Crystal  System  Method  Remark  Result
wurtzite gallium nitride  nearest-neighbor Cd_Ga–F_N pair, charge 0, spin 1/2, about C1 symmetry, nucleus: Ga with 3 N at 1.94 to 1.96 Å, with the most spin  DD-PBE0 on HSE06 geometries  this charge is never the stable one; the isotropic part lacks core polarization  ⁶⁹Ga isotropic hyperfine coupling 1572 MHz; b(⁶⁹Ga) (axial hf term, A∥ = a + 2b) 72.9 MHz
amorphous Si40C44H60 (SiC:H, [H] = 42 at.%)  reaction Si-CH3 + H2S → Si-SH + CH4 of one molecule with one Si-CH3 bond, a single bond of length 1.85 Å selected for low TS energy, target Si bound to 4 C, departing C bound to 3 H plus 1 Si at 105°, 111° and 116° from the bond  r2SCAN+rVV10  the glass is a bond-switching model  calculated gamma-point energy gap of the simulation cell before exposure to the molecule 3.16 eV; calculated E_g(Γ) of the cell in the reactant complex 3.18 eV; calculated Γ-point band gap of the cell at the transition state 3.10 eV; calculated HOMO–LUMO gap of the product cell at Γ 3.14 eV
t-phase ZrO2 (P42/nmc) with 12.5% Al (cation-site basis) and 3.12% compensating O vacancies (O-site basis)  lattice-matched to the polar phase's (111) plane under +2% biaxial strain, own minimum-energy orientation, cation disorder from a single Zr28Al4O62 SQS  r2SCAN+rVV10  the tetragonal cell is distorted, and is tetragonal only on average  V/N_cation 33.93 Å³; average in-plane normal stress, (σ_1 + σ_2)/2, tension positive 5.4 GPa
amorphous indium gallium oxide with an atomic In:Ga ratio of 1:1  O atom (bonded to 1 In and 2 Ga; 3.58 Å from the defect) at an O vacancy holding two H (charge +2; as one H on metal and a hydroxyl; the missing O was bonded to 3 In and 1 Ga; nearest metals In at 2.0 Å, In at 2.2 Å, Ga at 2.4 Å, In at 2.8 Å and In at 3.8 Å)  DFT (r2SCAN)  such values missed their lab check; a learned potential made the glass  NQCC C_Q for ¹⁷O 5.00 MHz; EFG asymmetry parameter η 0.46